DFT results

We ran LAK ΔSCF on r²SCAN geometries on a Mo atom (bonded to 1 O at 2.07 Å and 8 Mo at 2.58 to 3.23 Å; 2.5 Å from the defect's centre; in the electrode's outer plane) at an O vacancy (1.2 Å outside the electrode's outer plane) in a stack of Mo(110)/a-Al2O3/Mo(110) MIM structure with 6.2 added oxygen atoms per nm² (remark: atoms' shifts narrowly missed their lab check; one small model of the interface; the stack has a lower, rebuilt form) and found that its ΔBE (Mo 3d, same atom, with defect minus without) is -0.28 eV.

When the etch step *InCl + HCl(g) → *InCl-Cl + H (on 1 As), where Cl is shared with In (HCl splitting its H-Cl bond; once the site has reacted with 1 HCl) on clean InAs(110) surface (1.57 nm² surface cell) is calculated with r²SCAN+rVV10, the zero-point contribution to the adsorption energy of the reactant is 0.02 eV and the zero-point vibrational energy (ZPVE) contribution to the reaction energy from isolated reactants to product is 0.05 eV.

When an isolated Co adatom on NH-terminated TiN(111) (1 ML NH on the sites of the next N layer) is calculated with r²SCAN+rVV10 (remark: an idealized termination), the d_TS(ad–H), shortest, lowest-barrier hop is 1.53 Å, the vertical distance above the clean surface's outermost atom at the saddle of the minimum-barrier hop is -0.09 Å, the Bader charge at the transition state of the lowest-barrier hop is 0.73 e and the magnitude of the adatom's Hirshfeld magnetic moment (spin only) at the easiest hop's transition state is 1.42 μ_B.

When N_O with an additional F near the a-SiO2/a-InGaZnO4 interface, model 2 (within non-crystalline InGaZnO4, 3.5 Å from interface no. 1) is calculated with HSE06 hybrid DFT (remark: one site in one model; its depth differs with its charge; this method missed its lab check), the 14N isotropic hyperfine interaction at the main spin-bearing atom, charge state -1 is 36.1 MHz.

We ran RPBE//rev-vdW-DF2 on the surface reaction CH3CH2CH2CH3* → CH3CH2CH2CH2* + H* over η2-CuAl(001) (Al/Cu termination, b < c < a setting) and found that its transition-state energy referenced to the vapor-phase reactant is 1.79 eV.

We ran r2SCAN meta-GGA on a Zn atom (bonded to 4 O; 2.49 Å from the defect) at interstitial H (charge -1; as H on metal; nearest metals Zn at 1.7 Å, Zn at 1.9 Å, Zn at 2.5 Å, Zn at 2.8 Å and Zn at 3.1 Å) in amorphous 2:1:3 indium-gallium-zinc oxide (remark: such values missed their lab check; a learned potential made the glass; usually not the lowest form at this charge; includes a lasting rearrangement of the glass) and found that its ⁶⁷Zn quadrupole coupling C_Q (eQV_zz/h) is -15.8 MHz and its electric field gradient asymmetry parameter is 0.88.

We ran harmonic transition-state theory on optB88-vdW//rev-vdW-DF2 on the reaction Ru(dmpd)* → Ru* + dmpd* on Ru(10-15) precovered with 13.3 O per nm² (1.35 nm² cell, dmpd: 2,4-dimethylpentadienyl) (remark: the same calculation in rev-vdW-DF2 missed its lab check on clean surfaces' barriers; the surface itself rearranges; the layer rearranges into a higher form than its reference, and a lower one may exist; the search may have missed a lower arrangement of the layer; only an estimate, as no saddle converged) and found that its log10(k_1/s⁻¹), forward step, T = 200 °C is -18.5, its log10(k_1/s⁻¹), forward step, T = 300 °C is -13.0 and its log10(k_1/s⁻¹), forward step, T = 400 °C is -9.1.

We ran HSE06 on r²SCAN geometries on an O atom (bonded to 4 Zn; 3.94 Å from the defect) at interstitial H (charge -1; as a hydroxyl; nearest metals Zn at 2.3 Å, Zn at 2.7 Å, Zn at 2.7 Å, Ga at 2.8 Å and In at 2.8 Å) in amorphous In-Ga-Zn oxide (In:Ga:Zn = 1:1:4) (remark: such values missed their lab check; a learned potential made the glass; metals trap two of the electrons, and in HSE06 such forms are almost never as stable as charge +1; includes a lasting rearrangement of the glass) and found that its ¹⁷O quadrupolar coupling constant C_Q is -1.10 MHz.